| Crystal | Symmetry | System | Functional | Remark | Result |
|---|---|---|---|---|---|
| 2H-tungsten diselenide | - | vacancy-Nb pair (V_Se–Nb_W), 2H polytype, at the measured lattice, charge -1, atom: Se with 2 W at 2.50 Å and 1 Nb at 2.54 Å, 2.5 Å from the defect | HSE06 ΔSCF on r2SCAN geometries | such values missed their lab check, which had only other elements | change in selenium 3d binding energy from its perfect-crystal value -0.73 eV |
| zinc-blende ZnSe | - | interstitial H atom (H_i), charge -1, atom: Se with 4 Zn at 2.42 to 2.90 Å, 4.7 Å from the defect | PBEsol ΔSCF on r2SCAN geometries | such values missed their lab check, which had only other elements | change in selenium 3d binding energy from its perfect-crystal value -0.63 eV |
| zinc-blende GaAs | F-43m | Se on As's site next to a vacancy of Ga, charge -2, atom: Se with 3 Ga at 2.48 Å, part of the defect | HSE06 ΔSCF on r2SCAN geometries | such values missed their lab check, which had only other elements; one k-point can split like atoms by about 0.3 eV | Se 3d XPS chemical shift vs. Se on the As site (q = +1) -1.22 eV |